r2SCAN meta-GGA gives an O atom (neighbours Ga at 1.91 Å (which has 4 O), Zn at 1.97 Å (4 O), Zn at 2.05 Å (5 O), In at 2.63 Å (6 O); 1.75 Å from the defect) at an O vacancy (charge +2; the missing O was bonded to 1 In, 1 Ga and 1 Zn; nearest metals Ga at 1.7 Å, Zn at 2.4 Å, In at 2.9 Å, Zn at 3.1 Å and In at 3.6 Å) in a-InGaZnO₄ (cooling rate 270 K/ps) (remark: such values missed their lab check; a learned potential made the glass; the structure isn't a minimum in HSE06) an oxygen-17 quadrupolar coupling C_Q of -5.04 MHz and an EFG asymmetry parameter η of 0.65.